Calculated properties

Task: estimate the r2SCAN+D4 result for CaGa (space group Pnma).
Answer: calculated energy gap 0.00 eV

Task: estimate the MGGAC result for Sc3CoAu2 (space group P4/mmm).
Answer: net magnetization 0.09 μB/atom

Q: What does PBEsol give for RuCo5 (space group P-62m)?
A: The ρ_calc is 10.24 g/cc, the mean nearest-neighbour (NN) spacing is 2.456 angstrom, the lattice constant a is 4.306 angstrom, the unit cell dimension c is 3.998 angstrom and the average Ru-site bond length (12 nearest neighbors) is 2.483 angstrom.

Q: What does MACE-MPA-0 (machine-learned potential) give for Ca3TaO6 (space group C2/m)?
A: The bulk modulus K is 100 GPa.

Q: What does HSE03 give for CaAg2S2 (space group P-3m1)?
A: The calculated lowest direct bandgap is 1.653 eV, the hole effective mass (harmonic mean over directions) is 0.461 m0 and the median energy of optical excitations is 6.162 eV.

Task: estimate the r2SCAN result for YMnFeGe2 (space group I-4m2) (+0.75% biaxial strain in the (001) plane).
Answer: DOS near EF (about ±0.2 eV) 0.550 states/eV per atom, spin polarization ratio near the Fermi energy -36.62 % and maximum local spin moment 3.542 μ_B

Q: What does r2SCAN give for ordered Mg0.25Hg0.75Se0.75Te0.25 (space group P3m1) (biaxial ε∥ = -3%, (11-20) plane)?
A: The lattice strain perpendicular to the (11-20) planes is 3.599 %.

Task: estimate the PBEsol+SOC result for Mn2Fe3Al4 (space group P-3m1).
Answer: net magnetization 0.71 μB/atom

Task: estimate the r2SCAN result for ordered CsK0.5Rb0.5S3 (space group Cm).
Answer: transverse wave speed cT in a polycrystalline solid 1.657 km s⁻¹ and θD^el 173.3 K

Task: estimate the LDA result for LaFCl2 (space group R3m) (+1% uniaxial strain along [1-100]).
Answer: hole effective mass (harmonic mean over directions) 1.241 m0

Q: What does MACE-MPA-0 (machine-learned potential) give for ZrCdAl2 (space group P4/mmm)?
A: The shear modulus (VRH average) is 60.19 GPa, the polycrystalline Young's modulus (Hill) is 149.5 GPa, the elastic constant C11 is 155.8 GPa, the elastic constant C12 is 69.32 GPa, the elastic constant C13 is 64.53 GPa and the elastic constant C33 is 160.7 GPa.

Q: What does PBEsol give for Ti6Sn2As (space group P-62m)?
A: The mean atomic volume is 17.5 Å3/atom.